We ran HSE06@PBE on an atomically thin sheet of In2SeS (2L, θ = 0°, Se-over-hollow registry) (remark: doubtful) and found that its E_vac − E_VBM is 6.45 eV.
We ran HSE06@PBE on an atomically thin sheet of Bi2Te2S (two monolayers stacked with a 180° twist, tellurium above sulfur) and found that its E_vac − E_VBM is 5.43 eV.